* bare W(110), surface W atom (bonded to 10 W, and to 2 C of the adsorbate; 0.1 Å above the adsorbate-free surface's top heavy atom) beside intact adsorbed ZrCp(NMe2)3, coverage 0.88 per nm²: RPBE ΔSCF on r2SCAN+rVV10 geometries (remark: its lab check passed, but had no case like this; partly dissociated, with a bond stretched by over 18%) W 4f7/2 binding energy (referenced to the Fermi level, calibrated to one measured line) 31.33 eV, W 4f7/2 CLS relative to the substrate component -0.06 eV